DFT results

r²SCAN, static, by perturbation theory gives Mg$_2$Sb$_3$(BF$_4$)$_4$F$_9$ (#143) a maximum static SHG coefficient for parallel polarizations of 0.61 pm/V and a powder-averaged static SHG coefficient of 0.42 pm/V.
r²SCAN predicts that Mg$_3$Al$_4$C$_4$S (#166) has a ΔH$_f$ of -0.41 eV/atom.
r²SCAN gives RbKMgCl$_4$ (#62) a bulk modulus K of 12 GPa.
r²SCAN predicts that In$_8$Pb$_2$Sn (#139) has a mass per unit volume of 8.01 g/cm³, a cohesion energy of 2.53 eV/atom and a density of states at the Fermi level of 0.46 per eV per atom.
GGA-PBEsol gives the (110) surface of BeMoO4 (F-43m) an ionization potential (IP) of 8.34 eV.
r²SCAN+rVV10 predicts that Hf$_2$O$_3$Se (#4) has a computed band gap E$_g$ of 3.18 eV.
r²SCAN predicts that MnBe$_2$ (#194) has a maximum on-site magnetic moment of 3.08 Bohr magnetons, a saturation magnetic polarisation J$_s$ of 0.00 T, a magnitude of the spin polarization at the Fermi level of 0.00 % and a FM stabilisation energy against the most favourable competing order of -226 meV per magnetic atom.
perturbation theory (r²SCAN) gives NaSiB3 (Pnma) (temperature: 300, bands: hse06, carriers: electrons, doping: 19) an electronic relative permittivity ε$_{el}$ provided to AMSET of 10.3.
r²SCAN gives the (10-10) facet of D8₈ Mn$_5$Si$_3$ an E$_{vac}$ − E$_F$ of 4.73 eV.
Boltzmann equation in r²SCAN predicts that CsBaBi (#62) (temperature: 300) has a mean phonon thermal conductivity at 300 K calculated with the r2SCAN functional of 0.65 W m⁻¹ K⁻¹, a κ$_{lat}$ along the lowest-conductivity axis (T = 300 K, BTE, r²SCAN) of 0.49 W m⁻¹ K⁻¹, a highest-to-lowest directional ratio of lattice thermal conductivity κ$_l$ at 300 K obtained by solving the BTE with r2SCAN force constants of 1.67, a ⟨Γ/ω⟩ (phonon BTE, r2SCAN, 300 K) of 2.13 % and an off-diagonal fraction κ$_{OD}$/κ$_L$ at 300 K (BTE, r2SCAN) of 9.20 %.
HSE predicts that BaLa$_2$ZnS$_5$ (#140) has a computed band gap E$_g$ of 2.33 eV.
optB86b-vdW predicts that GeRuTe (#31) has a mass per unit volume of 8.52 g/cm³ and an E$_{hull}$ (compound itself excluded from the hull) of 103 meV atom⁻¹.